Simulation summary

formula & space group & theory & calculated Eg^dir [eV] \\
\hline
GaNb2F11 & Ibam & DFT-r2SCAN & 3.10 \\